First-principles data

PBEsol Born charges run on β-Si3N4(0001) functionalized with NH2 at 6.0/nm² and NH at 6.0/nm², cell's unreacted N-H bonds (11, held in place) around the step N-MoF5* + N2H4 → N-MoF4(NHNH2)* + HF (earlier: MoF6 binds at N-H and loses F as HF; one surface proton had also moved), 1.5 nm² cell (remark: not checked against measurements; the product may have lower forms; rough, from few k-points) finished: total integrated IR intensity of their stretching bands after the step (out-of-plane polarization) = 129 km/mol
PBEsol Born charges run on H–Si(100)(2×1) with one Si–H bond per dimer atom, cell's unreacted Si-H bonds (6, held in place) around the step Si-H* + HfCp(NMe2)3 → Si-Hf(C5H5)(NMe2)2* + HNMe2, 1.2 nm² cell (remark: not checked against measurements; rough, from few k-points) finished: summed IR stretch intensity (before the step, E ⊥ surface) = 81 km/mol
PBEsol Born charges run on α-cristobalite SiO2(101) surface with 4.9 single silanol groups per nm², cell's unreacted O-H bonds (3, held in place) around the step O-HfCl3* + N2H4 → O-HfCl2(NHNH2)* + HCl (earlier: HfCl4 binds at O-H and loses Cl as HCl), 1.6 nm² cell (remark: not checked against measurements; rough, from few k-points) finished: summed IR stretch intensity (before the step, E ⊥ surface) = 29 km/mol